compound; symmetry; system; method; remark; result
HgAg2SiSTe3; Cm; -; r²SCAN+D4; -; CBM effective mass 0.14 m_e
InAsS4; I-4; -; PBEsol; -; CBM effective mass 0.77 m_e
RhCs3F6; C2/m; -; HSE06; -; calculated band-gap energy 4.7 eV
La8Hg2Ag; C2/m; -; PET-MAD-S 1.6 (machine-learned potential); doubtful: it relaxed to a cell whose proportions differ from the given one's by over 8%; bulk modulus B_0 37 GPa
Mo3InC2; P63/mmc; -; HSE06; -; ΔE_f 0.0 eV atom⁻¹
Y6As5S; C2/m; -; SevenNet-0 (machine-learned potential); -; lowest optical phonon frequency at Γ (imaginary shown as negative) 84.85 1/cm
Ga2AsSb; R3m; -; PBEsol; -; average DOS within approximately ±0.2 eV of the Fermi level 0.033 states/eV per atom
Au2CoMgB; P4/mmm; lattice parameters set to MgCoCu2B values; PBEsol; -; magnetic moment per atom 0.1 μB/atom
CuAg2BaF8; I-4; -; PBEsol; -; ΔE_f -1.8 eV atom⁻¹
β-O; -; at 0.5 gigapascals; LDA; -; magnetic moment per atom 1.0 μB/atom
Na5H4F; R-3m; +0.5% biaxial strain parallel to (0001); mBJ; -; CBM effective mass 0.66 m_e
rock-salt YSe; -; at 3 gigapascals; SevenNet-0 (machine-learned potential); without LO-TO splitting; highest phonon wavenumber at q = 0 (without LO–TO splitting) 192 1/cm
Fe4TiHf2Ge4; Immm; -; r2SCAN; -; "average DOS within approximately ±0.4 eV of the Fermi level 0.565 states/eV per atom; spin polarization around the Fermi energy -38.98 %; largest atomic spin magnetic moment 2.386 Bohr magnetons"
BiNiO3; R3c; +2% uniaxial strain along [0001]; r2SCAN; -; mean ε_trans -0.446 %
TiNiAl6; C2/m; C2/m order with 83% unlike pairs; HSE06; -; calculated band-gap energy 0.0 eV
Sb2S3; P2_1/m; -; rev-vdW-DF2; -; CBM effective mass 0.29 m_e
Ag2SrSiTe4; I222; -; B3PW91; -; average volume per atom 32 Å³ per atom
Ni3Cu6Sn2Bi; P3m1; -; WC; -; calculated band-gap energy 0.0 eV
α-CO; P2_13; uniaxial ε_[001] = -3.6%, ε_⊥ = 0; r²SCAN+D3(BJ); -; "median optical transition energy 10.91 eV; E_strain 1.473 meV/atom; uniaxial stress (+ tensile, − compressive) -0.184 GPa"
RuAlTi2N4; P-6m2; -; PBEsol; -; ΔE_f -0.8 eV atom⁻¹
Tl6OSe2; P-3m1; -; PBEsol; -; average volume per atom 26 Å³ per atom
PdSnTe3Se; P3m1; +1.5% biaxial strain parallel to (0001); PBEsol; -; average volume per atom 26 Å³ per atom
UNiGa; P-62m; -; r2SCAN; doubtful; "shear modulus (VRH average) 39.19 GPa; E_VRH 105.2 GPa; c11 134.0 GPa; c12 83.05 GPa; c13 98.52 GPa; c33 206.1 GPa"
ZrSr2O2Se2; I4/mmm; lattice parameters set to Sr2ZrO2S2 values; CAM-B3LYP; -; "absorption edge at α = 10 μm⁻¹ 5.592 eV; reflectance R at λ = 589 nm 12.65 %; n(589 nm) 2.104; extinction coefficient κ (λ = 589 nm) 0.000; n(193 nm) 2.711; extinction coefficient κ (λ = 193 nm) 0.414"